Simulation summary

When the (010) surface of ScMo5 (Cmmm) (9.6 Å film) is calculated with PBEsol, the average DOS within approximately ±0.2 eV of the Fermi level is 1.513 states/eV per atom. When a (001) slab of orthorhombic BaSrGe$_3$ (barium strontium germanide) (Cmcm) (4.2 Å film) is calculated with PBEsol, the average DOS within approximately ±0.2 eV of the Fermi level is 0.600 states/eV per atom. We ran HSE06 on rhombohedral intermetallic IrPd$_2$Sn$_4$(10$\bar{1}$1) (R$\bar{3}$m) (10.8 Å film) and found that its average DOS within approximately ±0.2 eV of the Fermi level is 0.411 states/eV per atom. We ran r²SCAN on the (100) surface of HfPt2 (I4/mmm) (8.6 Å film) and found that its average DOS within approximately ±0.2 eV of the Fermi level is 0.460 states/eV per atom.